Cd3SiO5 (tricadmium silicate) (P4/nmm, #129), (001)-oriented surface, half a layer of Cd termination above O, from the bulk band edges; DFT-HSE06; ionization potential (IP) 5.5 eV
GaLaOS2(011) slab (Pbcm, #57), GaS termination above La, from the bulk band edges; DFT-HSE06; ionization potential (IP) 5.7 eV